DFT results

According to HSE, calcite (CaCO3) has a calculated band gap E_g of 7.12 eV.

At the HSEsol level, InGaSnCl6 in Pna21 shows a calculated band gap E_g of 4.17 eV.

At the DD-RSH-CAM with spin-orbit coupling level, PbZnCs2 in Cmcm shows a calculated band gap E_g of 0.90 eV.

At the HSE level, SnSr2Te3 in Imm2 shows a calculated band gap E_g of 1.22 eV.

According to HSE, Mg5CdAs4 in P3m1 has a calculated band gap E_g of 1.21 eV.

At the HSE level, BeCdBr4 in P-42c shows a calculated band gap E_g of 4.31 eV.

According to r²SCAN, Ti3La2Tl2O10 in I4/mmm has a calculated band gap E_g of 2.13 eV.

At the GGA-PBE level, AlReSi in Fdd2 shows a calculated band gap E_g of 0.30 eV.

At the rev-vdW-DF2 level, SbS2ClF6 in P1 shows a calculated band gap E_g of 2.99 eV.

According to HSE, Cr3MgO4 in P-43n has a calculated band gap E_g of 3.28 eV.

At the r²SCAN level, Fe5NiO6F2 in R-3m shows a calculated band gap E_g of 0.00 eV.

According to r²SCAN, KMoF4 in C2/c has a calculated band gap E_g of 2.04 eV.

At the HSE level, In2CdRbP3 in P4_2/mmc shows a calculated band gap E_g of 0.82 eV.

According to HSE, BiZnLuO in P4/nmm has a calculated band gap E_g of 0.29 eV.

According to PBE0, KBrF6 in Fm-3m has a calculated band gap E_g of 6.23 eV.

According to HSE, CrLi2O4 in I-42d has a calculated band gap E_g of 4.09 eV.

At the r2SCAN+U level, NiHgRb2F6 in P4/mmm shows a calculated band gap E_g of 1.38 eV.

At the GGA-PBE level, Sc5Nb5Si8 in P-1 shows a calculated band gap E_g of 0.00 eV.

According to r²SCAN, AlZnNa2F7 in Imma has a calculated band gap E_g of 5.64 eV.

At the r2SCAN+D3 level, CaF2·6H2O in R-3 shows a calculated band gap E_g of 6.50 eV.

According to HSE, TiPa2BaN5 in Immm has a calculated band gap E_g of 0.00 eV.

At the HSE level, PtHg2I6 in P-1 shows a calculated band gap E_g of 1.12 eV.

According to HSE, AlLaSrO4 in I4mm has a calculated band gap E_g of 4.56 eV.

According to r²SCAN, NbFeI4F2 in C2/m has a calculated band gap E_g of 0.77 eV.